First-principles data

Formula  Space group  Theory  Remark  Result
monolayer MoSe<sub>2</sub> supported on As(0001)  -  r2SCAN+rVV10 with HSE06 band edges  this method failed a lab check: a barrier's change between two contacts, against spectra  n-SBH 0.541 eV; p-SBH 1.26 eV
Os on ZnSe(110)  -  r2SCAN with HSE06 band edges  this method failed a lab check: a barrier's change between two contacts on one III–V crystal; this method failed a lab check: a barrier's change between two nitrides or other such compounds on Si or Ge  n-SBH 0.799 eV; p-SBH 1.49 eV
film of tetragonal ZnSnAs<sub>2</sub>(100) on cubic CaS(100)  -  r2SCAN+rVV10 with HSE06 band edges  -  VBM of the film relative to the substrate 2.09 eV; CBM of the film relative to the substrate -0.667 eV
Rh(111) on SrMoO4(112) (scheelite structure)  -  r2SCAN+rVV10  this method failed a lab check: a work of adhesion's change between two substrates  interfacial cleavage energy 0.940 J m-2; adhesion work (no more than twice the surface energy of the metal) 0.940 J m-2; Young contact angle θ<sub>Y</sub> 130 degrees
film of cubic BaTe(100) on hexagonal CaIn<sub>2</sub>P<sub>2</sub>(0001)  -  r2SCAN+rVV10 with HSE06 band edges  -  VBM of the film relative to the substrate -1.39 eV; CBM of the film relative to the substrate -0.484 eV
orthorhombic Pd<sub>3</sub>B(010)/monoclinic HfZrO<sub>4</sub>(10-2) [ferroelectric hafnia (210)]  -  r2SCAN+rVV10 with HSE06 band edges  this method failed a lab check: a barrier's change between two metals on one substrate  n-SBH 2.24 eV; p-SBH 3.47 eV
cubic CdS(110)/antiperovskite Na<sub>3</sub>OCl(100) junction  -  r2SCAN+rVV10  -  work of separation (WoS) 0.815 J m-2; shortest film–substrate distance 2.11 Å; interface dipole barrier 0.866 eV
β-Mg<sub>2</sub>V<sub>2</sub>O<sub>7</sub>(001)/monoclinic Zn<sub>2</sub>V<sub>2</sub>O<sub>7</sub>(110) junction  -  r2SCAN+rVV10  -  work of separation (WoS) 1.50 J m-2; shortest film–substrate distance 2.05 Å; interface dipole barrier -0.158 eV
GaN/Ga<sub>0.4375</sub>Al<sub>0.5625</sub>N heterojunction, pseudomorphic on ZnO(0001)  -  HSE06+SOC  this method failed a lab check: barrier for holes  VBM of the first layer relative to the second layer 0.274 eV
FeB-type ZrGe(001)/trigonal InSiTe<sub>3</sub>(0001)  -  r2SCAN+rVV10 with HSE06 band edges  this method failed a lab check: a barrier's change between two metals on one substrate  n-SBH 0.0336 eV; p-SBH 0.840 eV
Ti<sub>3</sub>Cd on an amorphous Al<sub>2</sub>O<sub>3</sub> substrate  -  r2SCAN with HSE06 band edges  a learned potential made the glass; doubtful  p-SBH 4.63 eV
film of thortveitite-type In<sub>2</sub>Si<sub>2</sub>O<sub>7</sub>(010) on tetragonal Sr<sub>4</sub>P<sub>2</sub>O(001)  -  r2SCAN+rVV10 with HSE06 band edges  -  VBM of the film relative to the substrate -3.45 eV; CBM of the film relative to the substrate -0.573 eV
cubic YSe(100)/cubic InP(110) junction  -  r2SCAN+rVV10  this method failed a lab check: work of separation  work of separation (WoS) 1.23 J m-2
monoclinic Ni<sub>3</sub>Sn<sub>4</sub>(001)/tetragonal Cu<sub>2</sub>HgSiTe<sub>4</sub>(001)  -  r2SCAN+rVV10 with HSE06 band edges  this method failed a lab check: a barrier's change between two metals on one substrate  n-SBH 0.168 eV; p-SBH 0.525 eV
monolayer GaS supported on Co(0001)  -  r2SCAN+rVV10 with HSE06 band edges  this method failed a lab check: a barrier's change between two contacts, against spectra  n-SBH 0.635 eV; p-SBH 2.64 eV
cubic GaSb(110)/chalcopyrite CuInTe<sub>2</sub>(110) junction  -  r2SCAN+rVV10  -  work of separation (WoS) 1.10 J m-2; shortest film–substrate distance 2.53 Å; interface dipole barrier -0.0286 eV
monoclinic Pt<sub>5</sub>Se<sub>4</sub>(001)/cubic CoAl(110) junction  -  r2SCAN+rVV10  -  work of separation (WoS) 2.06 J m-2; shortest film–substrate distance 2.34 Å; work function of the film minus that of the substrate 0.331 eV
bcc Ta(110)/zinc-blende AlSb(110) junction  -  r2SCAN+rVV10  this method failed a lab check: work of separation  work of separation (WoS) 2.50 J m-2
cubic LaTe(100)/α-CdP<sub>2</sub>(010)  -  r2SCAN+rVV10 with HSE06 band edges  this method failed a lab check: a barrier's change between two metals on one substrate  n-SBH 1.01 eV; p-SBH 1.11 eV
trirutile Bi<sub>2</sub>MgO<sub>6</sub>(101)/rhombohedral ZnPtF<sub>6</sub>(01-12) junction  -  r2SCAN+rVV10  -  work of separation (WoS) 0.842 J m-2; shortest film–substrate distance 1.96 Å; interface dipole barrier -1.89 eV
film of trigonal AlPO<sub>4</sub>(10-10) on rhombohedral ZnPtF<sub>6</sub>(01-12)  -  r2SCAN+rVV10 with HSE06 band edges  -  VBM of the film relative to the substrate -1.15 eV; CBM of the film relative to the substrate 2.42 eV
orthorhombic ScAlN<sub>2</sub>(010) [wurtzite (10-10)]/orthorhombic Sr<sub>2</sub>Ta<sub>2</sub>O<sub>7</sub>(010) junction, coincidence cell 2  -  r2SCAN+rVV10  -  work of separation (WoS) 1.36 J m-2; shortest film–substrate distance 2.21 Å; interface dipole barrier 0.463 eV
rock-salt MgO(100)/hexagonal GaS(0001) junction  -  r2SCAN+rVV10  -  work of separation (WoS) 0.372 J m-2; shortest film–substrate distance 2.93 Å; interface dipole barrier 0.0320 eV
Im-3m Nb(111) on P63/mmc NbSe2(0001)  -  r2SCAN+rVV10  -  work of separation (WoS) 2.37 J m-2; shortest film–substrate distance 2.53 Å; work function of the film minus that of the substrate -1.93 eV
film of tetragonal AgYTe<sub>2</sub>(100) on cubic InP(110)  -  r2SCAN+rVV10 with HSE06 band edges  -  VBM of the film relative to the substrate 0.478 eV; CBM of the film relative to the substrate 0.533 eV
palmierite-type Ba<sub>3</sub>P<sub>2</sub>O<sub>8</sub>(0001)/α-BiNbO<sub>4</sub>(010) junction  -  r2SCAN+rVV10  -  work of separation (WoS) 0.671 J m-2; shortest film–substrate distance 2.41 Å; interface dipole barrier -1.04 eV
Y<sub>3</sub>ZrN<sub>4</sub>  Cmmm  r2SCAN meta-GGA  -  total magnetic moment per atom 0.00 μB/atom
In<sub>0.4375</sub>Al<sub>0.1875</sub>Ga<sub>0.375</sub>P/Ga<sub>0.6875</sub>In<sub>0.3125</sub>As heterojunction, pseudomorphic on In<sub>0.375</sub>Al<sub>0.625</sub>As(001)  -  HSE06+SOC  -  CBM of the second layer relative to the first layer -0.638 eV; VBM of the first layer relative to the second layer -0.413 eV; calculated bandgap of the first layer 1.77 eV; calculated bandgap of the second layer 0.719 eV
cubic TiN(100)/monoclinic Zn<sub>2</sub>V<sub>2</sub>O<sub>7</sub>(110) junction, coincidence cell 2  -  r2SCAN+rVV10  -  shortest film–substrate distance 1.92 Å; interface dipole barrier -2.62 eV
Pm-3m TiRe(111) on P-3m1 BaMg2As2(0001)  -  r2SCAN+rVV10  -  shortest film–substrate distance 2.63 Å; interface dipole barrier 1.51 eV
Cmcm ZrSi(001) on P-3m1 Ge2As2Te5(0001)  -  r2SCAN+rVV10 with HSE06 band edges  this method failed a lab check: a barrier's change between two metals on one substrate  n-SBH -0.0129 eV; p-SBH 0.465 eV
film of monoclinic BiVO<sub>4</sub>(010) on rhombohedral Bi<sub>2</sub>GeTe<sub>4</sub>(0001)  -  r2SCAN+rVV10 with HSE06 band edges  -  VBM of the film relative to the substrate -2.45 eV; CBM of the film relative to the substrate 0.347 eV